Computed values

At the r2SCAN+rVV10 level, the band of the Si-H stretch of SiH bonded to three Si (2 modes per cell) at the reacting site before the step H* + H* → H2(g) (at two bonded surface atoms (Si-H and Si-H)) on (110) surface of silicon covered by hydrogen atoms (supercell cross-section 1.3 nm²) shows an average length of the stretching bonds of 1.495 angstrom and a bond-projected interatomic force constant in Cartesian coordinates of 15.8 eV/Å². According to DFT (PBEsol), the band of the O-H stretch of hydrogen-bonded OH bonded to Si (2 modes per cell) at the reacting site before the step Hf-O-H* + ZrCl4 → Hf-O-ZrCl3* + HCl (earlier: HfCl4 binds at O-H and loses Cl as HCl, then H2O replaces the grafted group's Cl with OH, releasing HCl (three times)) on (101) surface of α-cristobalite SiO<sub>2</sub> with 4.9 Q³ silanols/nm² (supercell cross-section 1.6 nm²) has an average length of the stretching bonds of 1.004 angstrom.